Computed values

According to hybrid DFT (HSE06), the tetragonal SrCuTeF (102) surface in P4/nmm, tetragonal (outermost layer CuF, subsurface Te, from the bulk band edges) has an electron affinity (EA) of 1.73 eV.
At the r²SCAN+rVV10 level, the monoclinic Tl$_{2}$HfSe$_{3}$ (100) surface in P2$_{1}$/m, monoclinic (outermost layer Tl, subsurface Se, from the bulk band edges) shows an electron affinity (EA) of 3.05 eV.